Task: estimate the DFT-r2SCAN result for interstitial Ni in BN (F-43m).
Answer: closest nickel–nitrogen distance, charge state +1 1.62 angstrom, closest nickel–nitrogen distance, charge state 0 1.71 angstrom and closest nickel–nitrogen distance, charge state -2 1.70 angstrom